compound & space group & functional & band narrowing at EF from r2SCAN to G0W0 [%] & r2SCAN+G0W0 occupied QP bandwidth [eV] & G_0W_0(r²SCAN) QP spectral weight Z at the Fermi energy \\
\hline
Ca4Se3 & R-3m & G₀W₀@r2SCAN & -24 & 2.21 & 0.618 \\
Chevrel-phase Mo₃Te₄ & - & G₀W₀@r2SCAN & 1 & 5.22 & 0.674 \\
PbTaS₂ & No. 194 & G₀W₀@r2SCAN & 0.00 & 11.10 & 0.696 \\
Nb2CAs MAX phase & P63/mmc & G₀W₀@r2SCAN & 0.00 & 7.40 & 0.733 \\
InSn₂S₄ & No. 65 & G₀W₀@r2SCAN & -6 & 8.97 & 0.71 \\
Hg₅O₂F₅ & No. 12 & G₀W₀@r2SCAN & -12 & 9.14 & 0.647 \\
Li₄Ta₃TeO₁₂ & No. 1 & G₀W₀@r2SCAN & -5 & 0.74 & 0.544 \\
In₅Te₆ & No. 12 & G₀W₀@r2SCAN & -1 & 7.14 & 0.722 \\
In₃Te₂Se₂ & No. 166 & G₀W₀@r2SCAN & -5 & 7.16 & 0.704 \\
BaMg₂Ge₂ & No. 139 & G₀W₀@r2SCAN & -2 & 4.62 & 0.704 \\
Hf2Te3 & P63/mmc & G₀W₀@r2SCAN & -4 & 7.12 & 0.677 \\
Ba₃Nb₁₆O₂₃ & No. 65 & G₀W₀@r2SCAN & -4 & 8.71 & 0.665 \\
TaO & No. 221 & G₀W₀@r2SCAN & 2 & 10.43 & 0.714 \\
SnC & Fm-3m & G₀W₀@r2SCAN & 0.00 & 9.29 & 0.731 \\
Na₃Sn₄S₈ & No. 12 & G₀W₀@r2SCAN & -10 & 9.08 & 0.666 \\
InNb₂O₆ & No. 12 & G₀W₀@r2SCAN & -10 & 0.70 & 0.579 \\